Computed values

The (110) surface of Sc5Pd4Zn [P4/mmm] (9.2 Å film) was studied in r²SCAN (remark: doubtful), where its density of electronic states g(E) within roughly 0.2 eV on either side of the Fermi level equals 0.616 states/eV per atom.
TaMn₂Si [Fm-3m, #225] was studied in r²SCAN (remark: doubtful: it includes the strain energy of another functional's geometry), where its ΔH_f equals -0.3 eV/atom.
Within r2SCAN+rVV10, the (110) surface of MgZrCo [Cmcm] (12.4 Å film) is found to have a surface energy σ of 1.9 J/m².
Within r2SCAN+D3(BJ)-ATM, the (100) surface of KCd2F5 [Immm] (5.2 Å film) is found to have a surface energy σ of 0.8 J/m².
An ultrathin sheet of ZrTeSe₄ [P2/m, #10] (2 monolayers) was studied in HSE06+D3, where its cleaving energy equals 0.2 J/m².
Zr₂GaC [R3m, #160] was studied in r2SCAN+SOC, where its density of electronic states g(E) within roughly 0.4 eV on either side of the Fermi level equals 0.375 states/eV per atom.
Within r2SCAN+SOC, Gd substituting for Ba in scheelite-type BaWO4 [I41/a] (1 in 4) (remark: doubtful) is found to have a net spin magnetization integrated over the cell of 7.823 Bohr magnetons, a largest single-site spin moment (m_max) of 6.710 Bohr magnetons and a maximum absolute m_orb over all atomic sites of 0.130 Bohr magnetons.
Within PBEsol, a Pb dopant on an In site (5-fold site) in Ba₂Au₄In₃Sb [C222, #21] (substituted fraction x = 1/9) is found to have a density of electronic states g(E) within roughly 0.4 eV on either side of the Fermi level of 0.523 states/eV per atom.
Within HISS, Ga₃AlN₃P [Pm, #6] is found to have a calculated maximum bandgap in the neighbourhood of the Fermi energy of 1.328 eV and a calculated HOMO-LUMO energy gap ΔE_HL of 1.328 eV.
Within r²SCAN, the (11-20) surface of In3Al2N2P3 [R3m] (5.7 Å film) is found to have an ionization potential (IP) of 5.4 eV.
Within BEEF-vdW, a Zn dopant on a Pt site in Fe₄Pt [I4/m, #87] (substituted fraction x = 1/5) is found to have a density of electronic states g(E) within roughly 0.4 eV on either side of the Fermi level of 0.713 states/eV per atom, a spin polarization ratio near the Fermi energy of -47.15 %, a net spin magnetization integrated over the cell of 54.57 Bohr magnetons and a largest single-site spin moment (m_max) of 2.693 Bohr magnetons.
Within rVV10, an ultrathin sheet of Nb₄GeSe₈ [C2/m, #12] (2 monolayers) is found to have a calculated band gap of 0.0 eV.
The (110) surface of Ti5Mo3 [P4/mmm] (6.7 Å film) was studied in PET-OMAD-S (machine-learned potential), where its surface energy σ equals 2.1 J/m².
MgCdTe₂ [Fdd2, #43] was studied in PET-OMat-S+D3(BJ) (machine-learned potential), where its volume equals 34 A^3/atom.
Within HSE06, the (100) surface of Au4In [I4/m] (6.6 Å film) (remark: doubtful) is found to have a density of electronic states g(E) within roughly 0.2 eV on either side of the Fermi level of 0.194 states/eV per atom.
Within PBEsol, In₆Te₄SeS₃ [P1, #1] is found to have a volume of 26 A^3/atom.
Within SOGGA, a Ba dopant on a Rb site in RbNaMg₂P₂ [P4mm, #99] (substituted fraction x = 1/8) (remark: doubtful) is found to have a net spin magnetization integrated over the cell of 0.498 Bohr magnetons and a largest single-site spin moment (m_max) of 0.018 Bohr magnetons.
Within PBEsol, Y₂NO [R-3m, #166] is found to have a Debye temperature from elastic constants of 584.2 K.
Within HSE12s, LiNbO3-type ZnTiO₃ is found to have a calculated maximum bandgap in the neighbourhood of the Fermi energy of 4.859 eV and a calculated HOMO-LUMO energy gap ΔE_HL of 4.859 eV. Measurements on ZnTiO3 (R-3) find a band gap of 3.1 eV.
Cu₂Sb₂SeSTe₂ [P2/m, #10] was studied in rev-vdW-DF2, where its calculated band gap equals 0.3 eV.
Within r²SCAN, TaMo₅ [C2/m, #12] is found to have an a-axis length of 7.769 Å, a unit-cell parameter b of 4.487 Å, a c lattice constant of 5.496 Å, a crystal density of 11.45 g cm⁻³, an average nearest-neighbor distance ⟨d_NN⟩ of 2.739 Å and an average nearest-neighbor distance around Ta (CN = 8) of 2.753 Å.
Within MVS, BeO [P4₂/mnm, #136] is found to have a strong optical absorption onset E_onset at 10 μm⁻¹ of 9.097 eV, a R(589 nm) of 6.024 %, a real part of the complex refractive index at 589 nm of 1.651, an extinction coefficient at 589 nm of 0.000, a real part of the complex refractive index at 193 nm of 1.765 and an extinction coefficient at 193 nm of 0.000. Experiment gives BeO (bromellite (wurtzite type), P63mc) a refractive index of 1.719 (at 589 nm).
Within r²SCAN, a Sn dopant on a Pd site in VPd₃ [Pm-3m, #221] (substituted fraction x = 1/24) (remark: not the ground state; doubtful) is found to have a density of electronic states g(E) within roughly 0.4 eV on either side of the Fermi level of 0.715 states/eV per atom, a spin polarization ratio near the Fermi energy of 65.80 % and a net spin magnetization integrated over the cell of 14.52 Bohr magnetons.
La2Fe4AsPN2 [Amm2] was studied in PBEsol (remark: doubtful: it relaxed to a cell whose proportions differ from the given one's by over 8%), where its density of electronic states g(E) within roughly 0.4 eV on either side of the Fermi level equals 0.758 states/eV per atom, its Hill-averaged shear modulus G_H equals 93.47 GPa, its Hill-averaged Young's modulus equals 236.3 GPa, its largest normal-mode wavenumber at the simulation cell's Brillouin-zone center equals 804.8 cm⁻¹, its largest single-site spin moment (m_max) equals 0.320 Bohr magnetons and its ΔE_mix vs. Cmcm LaFe₂PN and Cmcm LaFe₂AsN equals 1.877 meV per atom.
A neutral Pt vacancy in MgRh2Pt [P4/mmm] (32-atom cell) was studied in r²SCAN, where its mean outward NN displacement Δr around the defect equals -0.025 Å and its displacement d_max of the most displaced host atom equals 0.075 Å.
Cd₂HgC₃N₆ [C2/m, #12] was studied in PBEsol+D3(BJ), where its calculated band gap equals 1.4 eV.
Within r²SCAN, a neutral vanadium-on-Zr antisite defect in Zr₂V₃Pt [P6₃/mmc, #194] (periodic cell with 36 atoms) is found to have a density of electronic states g(E) within roughly 0.4 eV on either side of the Fermi level of 0.934 states/eV per atom.
Ti₃MoNi₄Si₄ [Pm, #6] was studied in r²SCAN, where its a-axis length equals 6.104 Å, its unit-cell parameter b equals 3.624 Å and its c lattice constant equals 6.965 Å.
Within PBEsol, a Ni dopant on a Ge site in CdGeP₂ chalcopyrite (substituted fraction x = 1/8) (remark: doubtful) is found to have an energy of substitution of 1.1 eV.
Within PBEsol, a neutral Ni-on-Cl antisite defect in KNiRhCl₆ [P312, #149] (periodic cell with 27 atoms) (remark: doubtful) is found to have a net spin magnetization integrated over the cell of 6.999 Bohr magnetons.
An ultrathin sheet of Hf₂S₃Te [Pm, #6] (1-layer-thick film) was studied in LDA, where its density of electronic states g(E) within roughly 0.2 eV on either side of the Fermi level equals 0.117 states/eV per atom.
Within HSE06, the (11-20) surface of Mg2SeTe [P3m1] (11.0 Å film) is found to have an ionization potential (IP) of 6.4 eV.